Calculated properties

Ba2La2MnW2O12 [R-3m, rhombohedral] by r2SCAN+U shifted to the HSE06 gap -> calculated energy difference ΔE (absorption onset minus band gap) 0.12 eV, direct absorption onset at α = 10 μm⁻¹ 2.78 eV, direct absorption coefficient at 589 nm 0.00 per μm, ideal solar cell efficiency for a 0.5 μm thick absorber with direct absorption only 10.0 %
In5S5Br [Pmn21, orthorhombic] by r2SCAN shifted to the HSE06 gap -> calculated energy difference ΔE (absorption onset minus band gap) 0.17 eV, direct absorption onset at α = 10 μm⁻¹ 2.89 eV, direct absorption coefficient at 589 nm 2.3 per μm, ideal solar cell efficiency for a 0.5 μm thick absorber with direct absorption only 21.1 %
KNiPaS3 [Cmcm, orthorhombic] by r2SCAN shifted to the HSE06 gap -> calculated energy difference ΔE (absorption onset minus band gap) 0.05 eV, direct absorption onset at α = 10 μm⁻¹ 1.90 eV, ideal solar cell efficiency for a 0.5 μm thick absorber with direct absorption only 29.6 %
PaS4I [P21/m, monoclinic] by r2SCAN+rVV10 shifted to the HSE06 gap -> calculated energy difference ΔE (absorption onset minus band gap) 0.33 eV, direct absorption onset at α = 10 μm⁻¹ 2.52 eV, direct absorption coefficient at 589 nm 0.88 per μm, ideal solar cell efficiency for a 0.5 μm thick absorber with direct absorption only 17.0 %
LiNi2TeO6 [R3, rhombohedral] by r2SCAN+U shifted to the HSE06 gap -> calculated energy difference ΔE (absorption onset minus band gap) 0.11 eV, direct absorption onset at α = 10 μm⁻¹ 2.46 eV, direct absorption coefficient at 589 nm 0.00 per μm, ideal solar cell efficiency for a 0.5 μm thick absorber with direct absorption only 13.6 %
Cr2VSe4 [C2/m, monoclinic] by r2SCAN shifted to the HSE06 gap -> calculated energy difference ΔE (absorption onset minus band gap) 0.17 eV, direct absorption onset at α = 10 μm⁻¹ 1.89 eV, direct absorption coefficient at 589 nm 23 per μm, ideal solar cell efficiency for a 0.5 μm thick absorber with direct absorption only 28.1 %
Mn2AlO4 [Pnma] by r2SCAN+U shifted to the HSE06 gap -> calculated energy difference ΔE (absorption onset minus band gap) 0.07 eV, direct absorption onset at α = 10 μm⁻¹ 1.90 eV, direct absorption coefficient at 589 nm 15 per μm, ideal solar cell efficiency for a 0.5 μm thick absorber with direct absorption only 23.9 %
C24H26Cr [P-1, triclinic] by r2SCAN+rVV10 shifted to the HSE06 gap -> calculated energy difference ΔE (absorption onset minus band gap) 0.03 eV, direct absorption onset at α = 10 μm⁻¹ 2.72 eV, direct absorption coefficient at 589 nm 7.7 per μm, ideal solar cell efficiency for a 0.5 μm thick absorber with direct absorption only 11.0 %
C8H5CuN2O2 [P21/c, monoclinic] by r2SCAN+rVV10 shifted to the HSE06 gap -> calculated energy difference ΔE (absorption onset minus band gap) 0.12 eV, direct absorption onset at α = 10 μm⁻¹ 3.28 eV, direct absorption coefficient at 589 nm 1.8 per μm, ideal solar cell efficiency for a 0.5 μm thick absorber with direct absorption only 19.2 %
TeSe2 [C2, monoclinic] by r2SCAN+rVV10 shifted to the HSE06 gap -> calculated energy difference ΔE (absorption onset minus band gap) 0.09 eV, direct absorption onset at α = 10 μm⁻¹ 1.71 eV, direct absorption coefficient at 589 nm 28 per μm, ideal solar cell efficiency for a 0.5 μm thick absorber with direct absorption only 29.5 %
Ca3Bi2 [P-3m1] by r2SCAN shifted to the HSE06 gap + spin-orbit coupling -> calculated energy difference ΔE (absorption onset minus band gap) 0.39 eV, direct absorption onset at α = 10 μm⁻¹ 1.69 eV, direct absorption coefficient at 589 nm 24 per μm, ideal solar cell efficiency for a 0.5 μm thick absorber with direct absorption only 19.8 %
CsWH2F8 [P-1, triclinic] by r2SCAN+U shifted to the HSE06 gap -> calculated energy difference ΔE (absorption onset minus band gap) 3.99 eV, direct absorption onset at α = 10 μm⁻¹ 6.36 eV, direct absorption coefficient at 589 nm 0.00 per μm, ideal solar cell efficiency for a 0.5 μm thick absorber with direct absorption only 0.2 %
AcMgOsO6 [P312, trigonal] by r2SCAN shifted to the HSE06 gap -> calculated energy difference ΔE (absorption onset minus band gap) 0.11 eV, direct absorption onset at α = 10 μm⁻¹ 1.31 eV, ideal solar cell efficiency for a 0.5 μm thick absorber with direct absorption only 24.9 %
Ba6N3I2Cl [P-3m1] by r2SCAN+rVV10 shifted to the HSE06 gap -> calculated energy difference ΔE (absorption onset minus band gap) 0.51 eV, direct absorption onset at α = 10 μm⁻¹ 2.96 eV, direct absorption coefficient at 589 nm 0.21 per μm, ideal solar cell efficiency for a 0.5 μm thick absorber with direct absorption only 13.2 %
ordered CuIn0.5Al0.5Te2 [I-4, tetragonal] by r2SCAN+rVV10 shifted to the HSE06 gap -> calculated energy difference ΔE (absorption onset minus band gap) 0.03 eV, direct absorption onset at α = 10 μm⁻¹ 2.27 eV, direct absorption coefficient at 589 nm 5.7 per μm, ideal solar cell efficiency for a 0.5 μm thick absorber with direct absorption only 29.5 %
KInSbH [R3m, rhombohedral] by r2SCAN+rVV10 shifted to the HSE06 gap -> calculated energy difference ΔE (absorption onset minus band gap) 0.03 eV, direct absorption onset at α = 10 μm⁻¹ 1.98 eV, direct absorption coefficient at 589 nm 11 per μm, ideal solar cell efficiency for a 0.5 μm thick absorber with direct absorption only 30.3 %
Rb2MoI2Br4 [C2/m, monoclinic] by r2SCAN+U+rVV10 shifted to the HSE06 gap -> calculated energy difference ΔE (absorption onset minus band gap) 0.54 eV, direct absorption onset at α = 10 μm⁻¹ 2.22 eV, direct absorption coefficient at 589 nm 1.7 per μm, ideal solar cell efficiency for a 0.5 μm thick absorber with direct absorption only 18.6 %
Li4MnSn2Se7 [Cc, monoclinic] by r2SCAN+rVV10 shifted to the HSE06 gap -> calculated energy difference ΔE (absorption onset minus band gap) 0.04 eV, direct absorption onset at α = 10 μm⁻¹ 2.79 eV, direct absorption coefficient at 589 nm 0.00 per μm, ideal solar cell efficiency for a 0.5 μm thick absorber with direct absorption only 11.8 %
Na3Ag3As2 [R-3m, rhombohedral] by r2SCAN shifted to the HSE06 gap -> calculated energy difference ΔE (absorption onset minus band gap) 0.26 eV, direct absorption onset at α = 10 μm⁻¹ 1.58 eV, direct absorption coefficient at 589 nm 43 per μm, ideal solar cell efficiency for a 0.5 μm thick absorber with direct absorption only 20.1 %
YAuOTe [P4/nmm] by r2SCAN shifted to the HSE06 gap -> calculated energy difference ΔE (absorption onset minus band gap) 0.13 eV, direct absorption onset at α = 10 μm⁻¹ 1.94 eV, direct absorption coefficient at 589 nm 11 per μm, ideal solar cell efficiency for a 0.5 μm thick absorber with direct absorption only 28.4 %
BaLaON [Pca21] by r2SCAN shifted to the HSE06 gap -> calculated energy difference ΔE (absorption onset minus band gap) 0.65 eV, direct absorption onset at α = 10 μm⁻¹ 3.43 eV, direct absorption coefficient at 589 nm 0.00 per μm, ideal solar cell efficiency for a 0.5 μm thick absorber with direct absorption only 7.0 %
Ag2SnTeO6 [C2/m, monoclinic] by r2SCAN shifted to the HSE06 gap -> calculated energy difference ΔE (absorption onset minus band gap) 0.86 eV, direct absorption onset at α = 10 μm⁻¹ 2.54 eV, direct absorption coefficient at 589 nm 4.5 per μm, ideal solar cell efficiency for a 0.5 μm thick absorber with direct absorption only 13.1 %
Cs2CrVS4 [Fddd, orthorhombic] by r2SCAN+rVV10 shifted to the HSE06 gap -> calculated energy difference ΔE (absorption onset minus band gap) 0.15 eV, direct absorption onset at α = 10 μm⁻¹ 1.95 eV, ideal solar cell efficiency for a 0.5 μm thick absorber with direct absorption only 27.3 %
MnSn2Te3 [Pnma, orthorhombic] by r2SCAN+rVV10 shifted to the HSE06 gap -> calculated energy difference ΔE (absorption onset minus band gap) 0.29 eV, direct absorption onset at α = 10 μm⁻¹ 1.71 eV, direct absorption coefficient at 589 nm 38 per μm, ideal solar cell efficiency for a 0.5 μm thick absorber with direct absorption only 22.5 %
LiHgI3 [Cmc21, orthorhombic] by r2SCAN shifted to the HSE06 gap + spin-orbit coupling -> calculated energy difference ΔE (absorption onset minus band gap) 0.04 eV, direct absorption onset at α = 10 μm⁻¹ 3.09 eV, direct absorption coefficient at 589 nm 0.00 per μm, ideal solar cell efficiency for a 0.5 μm thick absorber with direct absorption only 13.2 %
LaU2O6 [P21, monoclinic] by r2SCAN+U shifted to the HSE06 gap -> calculated energy difference ΔE (absorption onset minus band gap) 0.07 eV, direct absorption onset at α = 10 μm⁻¹ 2.12 eV, direct absorption coefficient at 589 nm 8.2 per μm, ideal solar cell efficiency for a 0.5 μm thick absorber with direct absorption only 25.0 %
TlAg2AlSe4 [I-4, tetragonal] by r2SCAN+rVV10 shifted to the HSE06 gap -> calculated energy difference ΔE (absorption onset minus band gap) 0.07 eV, direct absorption onset at α = 10 μm⁻¹ 1.91 eV, direct absorption coefficient at 589 nm 20 per μm, ideal solar cell efficiency for a 0.5 μm thick absorber with direct absorption only 29.8 %
In3O4F [Cc, monoclinic] by r2SCAN shifted to the HSE06 gap -> calculated energy difference ΔE (absorption onset minus band gap) 0.27 eV, direct absorption onset at α = 10 μm⁻¹ 4.21 eV, direct absorption coefficient at 589 nm 0.00 per μm, ideal solar cell efficiency for a 0.5 μm thick absorber with direct absorption only 4.5 %
LiBa2AgP2 [P-6m2, hexagonal] by r2SCAN+rVV10 shifted to the HSE06 gap -> calculated energy difference ΔE (absorption onset minus band gap) 0.52 eV, direct absorption onset at α = 10 μm⁻¹ 2.19 eV, direct absorption coefficient at 589 nm 8.2 per μm, ideal solar cell efficiency for a 0.5 μm thick absorber with direct absorption only 18.4 %
Na2Cr2TaSe6 [C2/m, monoclinic] by r2SCAN shifted to the HSE06 gap -> calculated energy difference ΔE (absorption onset minus band gap) 0.05 eV, direct absorption onset at α = 10 μm⁻¹ 0.92 eV, direct absorption coefficient at 589 nm 17 per μm, ideal solar cell efficiency for a 0.5 μm thick absorber with direct absorption only 25.0 %
K2PdBr2Cl2 [Pmm2, orthorhombic] by r2SCAN+rVV10 shifted to the HSE06 gap -> calculated energy difference ΔE (absorption onset minus band gap) 0.94 eV, direct absorption onset at α = 10 μm⁻¹ 4.04 eV, direct absorption coefficient at 589 nm 0.00 per μm, ideal solar cell efficiency for a 0.5 μm thick absorber with direct absorption only 1.5 %
CdP2 [I4122] by r2SCAN shifted to the HSE06 gap -> calculated energy difference ΔE (absorption onset minus band gap) 0.92 eV, direct absorption onset at α = 10 μm⁻¹ 2.86 eV, direct absorption coefficient at 589 nm 0.00 per μm, ideal solar cell efficiency for a 0.5 μm thick absorber with direct absorption only 9.1 %